Simulation summary

monoclinic Ga2AuMg2 (C2/m), lithium-on-gold substitution, 1 in 6 / HSEsol / DOS within ~0.4 eV of E_F: 0.257 states/eV per atom
tetragonal Al4Au3MgSr2 (P-4m2), neutral gold-on-aluminum antisite defect (site 2 of 3), 30-atom cell / DFT-PBEsol / DOS within ~0.4 eV of E_F: 0.502 states/eV per atom
tetragonal ZnIr2Fe (P4/mmm) / DFT-r2SCAN / DOS within ~0.4 eV of E_F: 0.665 states/eV per atom / maximum atom-resolved spin moment: 2.945 Bohr magnetons
orthorhombic WY3O7 (C2221), neutral tungsten monovacancy, 44-atom cell / DFT-r2SCAN / DOS within ~0.4 eV of E_F: 0.369 states/eV per atom
Sn3SbBi3 (P-1), Al substituting for Sn (site 2 of 3), 8.33% Al / vdW-DF-cx / DOS within ~0.4 eV of E_F: 0.535 states/eV per atom
tetragonal Zr2HfSc (P4/mmm), neutral scandium-on-hafnium antisite defect, 32-atom cell / DFT-HSE06 / DOS within ~0.4 eV of E_F: 1.050 states/eV per atom
SnGe11 (P1), Sb substituting for Ge (site 9 of 11), 1 in 33 / optB86b-vdW / DOS within ~0.4 eV of E_F: 0.182 states/eV per atom
orthorhombic AlCu3Ca4 (Pmm2), neutral aluminum monovacancy, 32-atom cell / DFT-PBEsol / DOS within ~0.4 eV of E_F: 0.662 states/eV per atom
FeCo2Ga (Fm-3m), Ti substituting for Ga, 1 in 8 / DFT-PBEsol / DOS within ~0.4 eV of E_F: 0.547 states/eV per atom / DOS spin polarization near E_F: -19.04 % / total magnetic moment per cell: 40.52 Bohr magnetons / maximum atom-resolved spin moment: 2.835 Bohr magnetons
TaW2Mo4 (I4mm), neutral W-on-Ta antisite, 35-atom cell / DFT-HSE06 / DOS within ~0.4 eV of E_F: 0.348 states/eV per atom
hexagonal Zr5CSb3 (P63/mcm), neutral zirconium monovacancy (17-fold site), 36-atom cell / DFT-r2SCAN / DOS within ~0.4 eV of E_F: 0.455 states/eV per atom
trigonal Al5In3N6P2 (P3m1), germanium-on-aluminum substitution (site 2 of 5), 1 in 15 / AM05 / DOS within ~0.4 eV of E_F: 0.093 states/eV per atom
Zr6FeAs2 (P-62m), Pb substituting for As, 1 in 6 / DFT-PBEsol / DOS within ~0.4 eV of E_F: 0.922 states/eV per atom
Sc2IrPt (Cmmm), neutral Pt vacancy, 32-atom cell / DFT-r2SCAN / DOS within ~0.4 eV of E_F: 0.433 states/eV per atom
rhombohedral InPd2RhSc4 (R-3m), neutral palladium-on-indium antisite defect, 32-atom cell / EV93 / DOS within ~0.4 eV of E_F: 0.671 states/eV per atom
Sc2HfRu3 (P-3m1) / BEEF-vdW / DOS within ~0.4 eV of E_F: 0.660 states/eV per atom
tetragonal Mo2CeCSi2 (P4/mmm) / DFT (LDA) / DOS within ~0.4 eV of E_F: 1.380 states/eV per atom
Ti5Ir6Zn (C2/m) / DFT-PBEsol / DOS within ~0.4 eV of E_F: 0.673 states/eV per atom
tetragonal AuPdPt4 (P4/mmm), neutral platinum-on-gold antisite defect, 24-atom cell / rSCAN / DOS within ~0.4 eV of E_F: 1.332 states/eV per atom
hexagonal GaRhMg2 (P63/mmc), neutral native rhodium interstitial, 32-atom cell / DFT-r2SCAN / DOS within ~0.4 eV of E_F: 0.399 states/eV per atom
MgAg5Zn (P4/mmm) / DFT-HSE06 / DOS within ~0.4 eV of E_F: 0.270 states/eV per atom
monoclinic GaIn6N2As5 (Cm), tin-on-indium substitution (site 2 of 6), 1 in 18 / DFT (LDA) / DOS within ~0.4 eV of E_F: 0.113 states/eV per atom
monoclinic W2Nb5Ta5 (C2/m), vanadium-on-tantalum substitution (next to 6 Nb, 6 Ta and 2 W), 1 in 15 / DFT (LDA) / DOS within ~0.4 eV of E_F: 1.139 states/eV per atom
tetragonal Al2InTi3 (P4/mmm), molybdenum-on-titanium substitution (next to 8 Al and 4 Ti), 1 in 12 / DFT-HSE06 / DOS within ~0.4 eV of E_F: 0.488 states/eV per atom
orthorhombic AlRu6Nb2Ti3 (Pmm2) / SOGGA (remark: doubtful: the average over energy may be far from the value at the Fermi level itself, and can even change the other way) / DOS within ~0.4 eV of E_F: 0.511 states/eV per atom
monoclinic Sn2GaIn6 (C2/m) / HISS / DOS within ~0.4 eV of E_F: 0.390 states/eV per atom
trigonal Nb2V2C3Si (P3m1) / r²SCAN+rVV10 / DOS within ~0.4 eV of E_F: 0.526 states/eV per atom
AuInBi (C2/m), Sn substituting for Bi, 1 in 8 / DFT-PBEsol / DOS within ~0.4 eV of E_F: 0.390 states/eV per atom
Pt8In2P (Cmmm), Pb substituting for In, 1 in 6 / r²SCAN+SOC / DOS within ~0.4 eV of E_F: 0.372 states/eV per atom
tetragonal Mo3WGe5Si3 (P4mm), neutral germanium-on-silicon antisite defect (next to 1 Ge, 1 Mo, 4 Si and 4 W), 48-atom cell / DFT-r2SCAN / DOS within ~0.4 eV of E_F: 0.165 states/eV per atom
monoclinic Cu3Pd2 (C2/m), neutral oxygen interstitial defect, 30-atom cell / HSE12s / DOS within ~0.4 eV of E_F: 0.189 states/eV per atom
tetragonal Au4Ti3 (I4/mmm), neutral gold monovacancy (14-fold site), 35-atom cell / DFT-r2SCAN / DOS within ~0.4 eV of E_F: 0.572 states/eV per atom / DOS spin polarization near E_F: 11.24 % / total magnetic moment per cell: 3.106 Bohr magnetons / maximum atom-resolved spin moment: 0.636 Bohr magnetons